1. rhombohedral VZrCN (R-3m, rhombohedral), neutral v_{C} defect, 32 atoms per supercell, pure elements as reference: PBEsol defect formation energy 0.41 eV
2. (110)-oriented rock-salt radium oxide surface, 4.0 Å thick layer: SCAN+rVV10 E_vac − E_CBM 1.15 eV
3. orthorhombic Nb3VRh4In2 (Amm2, orthorhombic): PET-MAD-S 1.6 (machine-learned potential) isotropic aggregate VS 2.074 km/s, Debye characteristic temperature from elastic data 274.6 K
4. WAgCu (I4mm), (110) surface, 13.5 Å film: SevenNet-l3i5 (machine-learned potential) γ_surf 2.12 J/m^2